Computed values

Mn2MoO7Si [Cm] by PBEsol -> mean distance between the silicon site and the 4 closest atoms 1.644 angstrom
AuSb2Si2 [C2/c] by PBEsol -> mean distance between the silicon site and the 4 closest atoms 2.556 angstrom
CoIrSi2 [P2_1] by PBE -> mean distance between the silicon site and the 4 closest atoms 2.427 angstrom